{"formula": "O diffusion away from the bulk at the Al-terminated RuAl(100) surface", "case": "subsurface (up to 2.15 Å deep) → surface, most stable site of each, for the weakest-bound O at 9.8 atoms/nm² (7/cell), others still adsorbed", "xc": "r2SCAN+rVV10 on rescaled rev-vdW-DF2 geometries", "remark": "not checked against measurements; the layer reconstructs the surface, and other reconstructions may be lower; metastable, as a structure with a displaced host atom lies lower; a whole plane shifted sideways, so it may depend on the slab's size; a lower minimum on the inner side makes the barrier from there higher; the saddle leads to a state with another adatom moved; not the effective barrier, as the route passes a lower minimum that would trap the atom", "saddle-point energy relative to the initial site, ZPE not included [eV]": 0.13}